DFT results

Crystal  System  Method  Remark  Result
amorphous In-Ga oxide (In:Ga = 1:5)  O atom (bonded to 1 In and 2 Ga; to 2 Ga without the defect; 3.34 Å from the defect) at interstitial H (charge -1; as a hydroxyl; nearest metals Ga at 2.4 Å, In at 2.6 Å, Ga at 2.6 Å, Ga at 2.9 Å and In at 3.2 Å)  LAK on r2SCAN geometries  such values missed their lab check; a learned potential made the glass; metals trap two of the electrons, and in HSE06 such forms are almost never as stable as charge +1; includes a lasting rearrangement of the glass; the sign means little, as η is near 1  ¹⁷O QCC (C_Q) -3.47 MHz
amorphous In-Ga-Zn-O (In:Ga:Zn = 3:2:1)  O atom (neighbours Ga at 1.83 Å (which has 3 O), Ga at 1.88 Å (4 O), Zn at 2.01 Å (4 O); 1.74 Å from the defect) at an O vacancy (charge 0; the missing O was bonded to 1 In, 1 Ga and 1 Zn; nearest metals Zn at 2.1 Å, In at 2.3 Å, Ga at 2.5 Å, Ga at 2.6 Å and Zn at 3.2 Å)  LAK on r2SCAN geometries  such values missed their lab check; a learned potential made the glass  ¹⁷O QCC (C_Q) 4.22 MHz; η$_Q$ 0.32
amorphous In-Ga-Zn-O (In:Ga:Zn = 1:4:1)  O atom (bonded to 3 Ga; 3.05 Å from the defect) at an O vacancy holding one H (charge -1; as H on metal; the missing O was bonded to 2 Ga; nearest metals Ga at 1.9 Å, Ga at 2.3 Å, Zn at 2.6 Å, Ga at 2.9 Å and Zn at 3.0 Å)  LAK on r2SCAN geometries  such values missed their lab check; a learned potential made the glass; metals trap two of the electrons, and in HSE06 such forms are almost never as stable as charge +1; the sign means little, as η is near 1  ¹⁷O QCC (C_Q) 3.08 MHz
amorphous In-Ga-Zn oxide (In:Ga:Zn = 2:3:1)  O atom (bonded to 2 In and 1 Ga at 2.09 Å), defect-free, quenched sample 4  HSE06 on r2SCAN geometries  such values missed their lab check; a learned potential made the glass  ¹⁷O QCC (C_Q) 4.48 MHz